Task: estimate the DFT-PBEsol result for MgGaAlSe2Te2 [P1].
Answer: static dielectric constant κ 10

Q: What does DFT-r2SCAN give for Mg2SiO4 [Cmc21] (at 15 GPa)?
A: The static dielectric constant κ is 12.
Measurements on Mg2SiO4 (forsterite, Pnma) at ambient pressure find a static permittivity of 6.2 (298 K).

Q: What does DFT-r2SCAN give for rhombohedral NaB$_{2}$NbO$_{6}$ [R$\bar{3}$]?
A: The static dielectric constant κ is 13.

Q: What does DFT-PBEsol give for hexagonal NaScO$_{2}$ [P6$_{3}$/mmc]?
A: The static dielectric constant κ is 16.

Task: estimate the DFT-PBEsol result for BaGeF6 [Fm-3m] (fixed BaSnF6 cell).
Answer: static dielectric constant κ 7

Q: What does DFT-r2SCAN give for monoclinic Cs$_{2}$OsO$_{2}$F$_{4}$ [C2/m]?
A: The static dielectric constant κ is 7.

Q: What does r2SCAN+D3(BJ)-ATM give for orthorhombic perovskite potassium niobate (+3.38% [001]/[100] shear strain)?
A: The static dielectric constant κ is 45.
Experiment gives unstrained KNbO3 (perovskite, Amm2) a static permittivity of 700 (298 K).

Task: estimate the DFT-PBEsol result for monoclinic Ba$_{2}$LaTaO$_{6}$ [P2$_{1}$/c].
Answer: static dielectric constant κ 39
As measured, Ba(La0.5Ta0.5)O3 (alloy) has a static permittivity of 27.1 (ceramic, at 8.7 GHz).